Simulation summary

Compound  Case  Theory  Remark  Result
GaN(0001)-(2×2)-Ga_ad, clean surface  neutral Ca atom on Ga's site, surface cell area 1.05 nm²  r²SCAN+rVV10  this method missed its lab check; includes a rearrangement of the surface; the polar slab has an unscreened field  segregation energy from the fifth atomic layer to the top atomic layer (a site that bears an adatom) (negative if favourable) -1.41 eV; segregation energy from the fifth atomic layer to the top atomic layer (a threefold site) (negative if favourable) -2.04 eV; energy of segregation to atomic layer 3 from atomic layer 5 (negative values favor segregation) -0.02 eV
InN(0001)-(2×2)-In_ad, clean surface  neutral Ga atom on In's site, surface cell area 1.30 nm²  r²SCAN+rVV10  this method missed its lab check  segregation energy from the fifth atomic layer to the top atomic layer (a site that bears an adatom) (negative if favourable) 0.15 eV